Simulation summary

Formula & Space group & System & Functional & Result \\
\hline
Al$_5$AgSe$_8$ & P$\bar{4}$2m, no. 111 & temperature: 300 K & r2SCAN+rVV10 & median group velocity of heat-carrying phonons along the direction of lowest thermal conductivity 1.2 km s⁻¹; κ-weighted median phonon lifetime for transport along the least conductive direction 48 ps \\
ScLuRb$_2$S$_4$ & P$\bar{3}$m1, no. 164 & temperature: 600 K & r2SCAN+rVV10 & median speed of the phonons responsible for heat conduction along the easiest heat-flow direction 1.6 km s⁻¹; median τ$_{ph}$ (heat carriers, highest-κ direction) 4.8 ps \\